[RPBE//rev-vdW-DF2] RuCl(CO) on Ru(0001) (remark: the same calculation in rev-vdW-DF2 missed its lab check): energy of formation from Ru(s), CH₄(g), H₂O(g), HCl(g) and H₂(g) = 1.13 eV
[r²SCAN+rVV10//rev-vdW-DF2] NH2NH adsorbed on Mo(110) precovered with 10.7 O per nm², 1.12 nm² cell (remark: the same calculation in rev-vdW-DF2 missed its lab check on clean surfaces; the layer has a lower arrangement that the search missed): E_form using NH₃ gas and H₂ gas as references = -0.34 eV, shift in adsorption energy vs. the clean surface (positive if weaker) = 0.01 eV
[DD-PBE0] interstitial O in amorphous In-Ga oxide (In:Ga = 2:1), at a site where it rests at charge 0 as a peroxide ion, with O bonded to Ga at 1.86 Å, In at 2.17 Å, and O bonded to In at 2.22 Å, In at 2.52 Å, Fermi level at the conduction band minimum, against ½O2 (remark: a learned potential made the glass; not checked against measurements, and a related check on crystals missed; one site in one model): defect formation energy E^f[X^q] for q = 0 = 0.95 eV
[HISS] N-doped amorphous In-Zn-O (one N_O, In:Zn = 5:1), at an O site with original Zn–O bonds of 1.97 and 2.01 Å and In–O bonds of 2.16 and 2.18 Å, E_F at the CBM, referenced to ½N₂ and ½O₂ (remark: a learned potential made the glass; not checked against measurements, and a related check on crystals missed; a single hole may be bound too weakly; one site in one model): defect formation energy E^f[X^q] for q = 0 = 5.10 eV
[r²SCAN+rVV10//rev-vdW-DF2] cyclo-CCH(O)CH₂CH₂CCHCH₂CH adsorbed on Rh(111) (remark: the same calculation in rev-vdW-DF2 missed its lab check; the slab's lower magnetic state isn't used): ΔE_form with H₂O, CH₄ and H₂ gases as the energy reference = 7.99 eV
[HSE06] interstitial N₂ in a-InGaZnO with In:Ga:Zn = 2:1:3, at a site beside a void where it rests at charge 0 as an N2 molecule, with N bonded to In at 2.60 Å, and N bonded to Zn at 2.42 Å, Fermi level at the conduction band minimum, against N2 gas (remark: a learned potential made the glass; not checked against measurements; without dispersion; one site in one model; includes a lasting rearrangement of the glass): defect formation energy E^f[X^q] for q = 0 = 2.74 eV
[r²SCAN+rVV10//rev-vdW-DF2] ring-C6 adsorbed on Al-terminated Al3Ta(110), ring-C6: a ring of bare carbon atoms (remark: the same calculation in rev-vdW-DF2 missed its lab check): E_form using CH₄ gas and H₂ gas as references = 13.43 eV
[DD-PBE0] N on O's site in amorphous InGaZnO4 of low density (5.53 g/cm³), at an O site originally bonded to Ga at 1.90 Å, In at 2.25 Å, In at 2.25 Å, In at 2.32 Å, Fermi level at the conduction band minimum, against ½N2 and ½O2 (remark: a learned potential made the glass; not checked against measurements, and a related check on crystals missed; one site in one model): defect formation energy E^f[X^q] for q = +1 = 5.99 eV, defect formation energy E^f[X^q] for q = -1 = 3.56 eV
[optB88-vdW//rev-vdW-DF2] Co(CH₂CHCH₂)(CO) adsorbate on the Co/Si-terminated CoSi(100) facet (remark: the same calculation in rev-vdW-DF2 missed its lab check): reaction energy to form it from solid cobalt and gaseous CH₄, H₂O and H₂ = 3.12 eV
[RPBE//rev-vdW-DF2] CH2OH adsorbed on Si-terminated CoSi2(111) (remark: the same calculation in rev-vdW-DF2 missed its lab check): ΔE_form with CH₄, H₂O and H₂ gases as the energy reference = 1.72 eV
[RPBE//rev-vdW-DF2] CHCCH adsorbed on W(110) (remark: the same calculation in rev-vdW-DF2 missed its lab check): E_form using CH₄ gas and H₂ gas as references = 2.80 eV
[HSE06 (relaxed in HSE06)] interstitial O in amorphous In-Ga oxide (In:Ga = 1:1), at a site where it rests at charge 0 as a peroxide ion, with O bonded to In at 2.24 Å, In at 2.39 Å, In at 2.63 Å, and O bonded to In at 2.13 Å, In at 2.17 Å, Ga at 2.34 Å, Fermi level at the conduction band minimum, against ½O2 (remark: a learned potential made the glass; not checked against measurements, and a related check on crystals missed; one site in one model): defect formation energy E^f[X^q] for q = 0 = 1.06 eV, defect formation energy E^f[X^q] for q = -2 = -1.20 eV